[r2SCAN+rVV10] gold(I) fluoride [No. 62], temperature: 300 K: frequency below which heat is carried (50%) = 64 cm-1, frequency below which heat is carried (90%) = 154 cm-1